Calculations on 4H-SiC:Al ([Al] = 10^20.2 cm⁻³, growth temperature 2100 °C, anion share 1) with VASP (PBEsol with hybrid band edges) yield a log10 of the holes per cm³ of 17.81 and a supersaturation of -0.0284 eV.

Calculations on phosphorus-doped ZnTe with a dopant concentration of 10^19.6 cm⁻³, annealed at 400 °C after growth at 1000 °C, an anion share of 0.1 and a hydrogen partial pressure of 10^0 bar with VASP (PBEsol with hybrid band edges) yield a log10 of the holes per cm³ of 19.50, a log10 of the compensating charge per cm³ of 18.89, a log10 of the solubility per cm³ of 19.51 and a supersaturation of 0.0423 eV.